{"formula": "AlN(10-10) with OH on all top-layer Al sites and H on all top-layer N sites, one per site", "case": "recoil ejection of Al(OH) from the surface, Al(OH) recoiling as a unit along the outward normal, bound to the surface by 3 Al–N bonds, its Al initially 2.16 Å below the uppermost atom, 0.93 nm² supercell at 0 K", "xc": "r2SCAN meta-GGA", "mean length of its Al-N bonds to the surface before the kick [Å]": 1.89, "d_Al–O (intragroup, before kick) [Å]": 1.73, "d_O–H (intragroup, before kick) [Å]": 0.97, "net Bader charge on the group before the kick [e]": 1.60, "pre-kick Bader charge of the kicked Al [e]": 2.42, "average Bader charge on the bonded N neighbours prior to recoil [e]": -2.28}